First-principles data

We ran LDA on Zn2Cd2SeS2Te (Cm, no. 8) (remark: doubtful: it includes the strain energy of another functional's geometry) and found that its formation energy referenced to the Cm phases of Zn4SeS2Te and Cd4SeS2Te is 1.534 meV per atom.